Calculated properties

Within r2SCAN+rVV10, the reaction Ru(tmm)(CO)3 → C7H5O3Ru* + H* (by C-H scission; Ru(tmm)(CO)3 = tricarbonyl(trimethylenemethane)ruthenium) at a full inhibitor layer of 3-hexyne (bound by hexyne → C6H9* + ½ H2; 3.3 per nm²), less one molecule per cell, on bare (110) face of molybdenum (1.54 nm² cell) (remark: an unconfirmed saddle) is found to have a net Bader charge of the reacting Mo atom at the TS of 0.12 e, a net Bader charge of the reacting C atom at the TS of -0.55 e and a net Bader charge of the reacting H atom at the TS of -0.13 e.